{"compound": "Cs2Ni3Te4", "space_group": "Fmmm", "system": "(110) surface, 8.5 Å film", "method": "GGA-PBEsol", "E_vac − EF [eV]": 3.5}